When Y₂CuS₂Te₂O₁₄ (P1̄) is calculated with r2SCAN meta-GGA, the magnetic moment per atom is 0.05 μB per atom. When VMo₂O₈ (P3̄m1) is calculated with PBEsol+SOC, the magnetic moment per atom is 0.09 μB per atom. We ran optPBE-vdW on a (001)-oriented surface of Co₂Ag₂Cu₃ (C2/m) (11.8 Å thick film) and found that its magnetic moment per atom is 0.46 μB per atom. When a (101̄0)-oriented surface of Co₄ZnGa₃ (R3̄m) (5.8 Å thick film) is calculated with HSE06 hybrid DFT, the magnetic moment per atom is 0.81 μB per atom. When a (010)-oriented surface of Ca₂VO₄ (Pbam) (9.2 Å thick film) is calculated with HSEsol, the magnetic moment per atom is 0.14 μB per atom. We ran DFT (PBEsol) on a slab cut parallel to the (100) plane of Ti₂NbC (thickness: approx. 10 Å, indexing: ordered cell, substitution: Cr for outermost Ti) and found that its magnetic moment per atom is 0.21 μB per atom. We ran r2SCAN meta-GGA on a (112̄0)-oriented surface of HNiOCl (P6₃mc) (6.6 Å thick film) and found that its magnetic moment per atom is 0.50 μB per atom. We ran r2SCAN meta-GGA on a (112̄0)-oriented surface of Co₄NiCu (P3m1) (7.4 Å thick film) and found that its magnetic moment per atom is 1.36 μB per atom.